Calculated properties

At the HSE06 level, Pd substituting for Ni (site 2 of 2) in MnNi6Sb in P-6m2 (1 in 18) (remark: not the ground state; doubtful: it includes the strain energy of another functional's geometry) shows a substitution energy E_sub of -0.40 eV.

According to PBEsol, the (110) face of InFeSc₂ in No. 123 (thickness t = 6.7 Å) has a net spin moment of 0.22 Bohr magnetons per atom.

At the r2SCAN level, a neutral Co-on-In antisite defect (CoIn) in InNiCoSb in No. 51 (32-atom supercell, referenced to the pure elements) (remark: doubtful: it includes the strain energy of another functional's geometry) shows a defect formation enthalpy ΔH_f of 1.25 eV.

According to DSH, wurtzite-derived BeSiN₂ has a calculated widest DOS gap near the Fermi level E_F of 7.514 eV and a calculated energy gap between occupied and unoccupied states of 7.514 eV.

According to HSE06, the (110) face of PbSr₄S₅ in No. 87 (thickness t = 6.7 Å) has an electron affinity of 1.45 eV.

At the r²SCAN+SOC level, TaW2MoN4 in P-6m2 shows a N(E) within ~0.2 eV of E_F of 0.322 states/eV per atom.

According to PBEsol, the (010) face of HgAg₂GeSeTe₃ in No. 8 (thickness t = 13.3 Å) has an ionisation energy of 5.24 eV.

At the HSE06 level, an As-for-S substitution (AsS) (site 1 of 2) in Pb₅S₂SeTe₂ in No. 5 (1 in every 6 substituted) shows a calculated widest DOS gap near the Fermi level E_F of 0.701 eV and a calculated energy gap between occupied and unoccupied states of 0.000 eV.